formula & system & method & remark & result \\
\hline
freestanding (001)-oriented tetragonal ZrO$_{2}$ (P42/nmc) thin film with a thickness of 6 cation layers & 2 adsorbed H$_{2}$O per face per 26 Å² surface unit cell, indices based on a 3.6 × 3.6 × 5.2 Å unit cell & HSE06 on r2SCAN+rVV10 geometries & the same calculation in r2SCAN+rVV10 missed its lab check; the film left that phase as it relaxed, and what it became depends on the search & integral adsorption energy per H$_{2}$O, starting from the uncovered film (negative for exothermic uptake) -1.233 eV \\
freestanding (001)-oriented HfO$_{2}$ thin film 6 cation layers thick, cut from the ferroelectric orthorhombic Pca2_1 phase & [001] polar axis, fluorine replacing oxygen 2 for 1, 2 O replaced per 26 Å² on each face, face polarity from the unrelaxed cut & LDA on r2SCAN+rVV10 geometries & not checked against measurements; the film left that phase as it relaxed, and what it became depends on the search; rough, as the bare film leaves this phase & ΔE per O → 2 F exchange vs. the bare slab (HF in, H$_{2}$O out, negative if favorable) -2.783 eV \\
freestanding (001)-oriented Hf$_{0.5}$Zr$_{0.5}$O$_{2}$ thin film 8 cation layers thick, cut from the ferroelectric orthorhombic Pca2_1 phase & polar c axis, layer-by-layer Hf/Zr ordering, OH⁻ and H⁺ adsorbed on the positive and negative faces respectively, each at 1 per 26 Å² & one-shot HSE06 on r2SCAN+rVV10 orbitals and geometries & not checked against measurements; rough, as the bare film leaves this phase & formation energy per pair of surface charges from the clean film and H$_{2}$O (negative when energetically favoured) -0.816 eV \\